## CoCu in No. 129
GGA-PBEsol results
aggregate shear-wave velocity V_S: 2.934 km/s
Debye temperature from elastic constants: 441.1 K

## Ca2Cu4AlGe3 in No. 21, point defect Mn(Cu) (site 3 of 3), 1/12 substitution
GGA-PBEsol results
mean density of states in a window of roughly ±0.4 eV centred on E_F: 0.420 states/eV per atom
spin polarization near E_F: -2.55 %
largest single-site spin moment (m_max): 2.594 Bohr magnetons

## Hf3ZrO8 in No. 111
GGA-PBEsol results
remark: doubtful: the cell and its end members may not have kept one structure
E_mix (ref. ZrO2 and HfO2, both P4/nbm): 0.767 meV atom⁻¹

## Zn2In3 in P4/mbm, (100) surface, 3.6 Å film
HSE results
remark: doubtful
work function φ: 3.9 eV

## Ba2YMoO6 in No. 225, (110) surface, 5.9 Å thick film
GGA-PBEsol results
E_surf: 1.2 J/m2

## Hf8C3N4 in C2/m, Zr substituting for Hf (next to 1 C and 4 N), 1 in 16
HSE results
substitution energy E_sub: -0.1 eV

## TiV2Mo in Fm-3m
GGA-PBEsol results
volume: 14 Å³ per atom

## SbSe2 in No. 12, ultrathin sheet, 2-layer
r²SCAN+D4 results
calculated lowest direct bandgap: 1.580 eV